Calculated properties

Ba3GaGe3 (Imm2, No. 44) was studied in DFT-r2SCAN, where its imaginary part of the interband dielectric function at 0.5 eV equals 22, its imaginary part of the interband dielectric function at 0.75 eV equals 18, its imaginary part of the interband dielectric function at 1 eV equals 13, its imaginary part of the interband dielectric function at 1.25 eV equals 10, its imaginary part of the interband dielectric function at 1.5 eV equals 9.4 and its imaginary part of the interband dielectric function at 2 eV equals 11.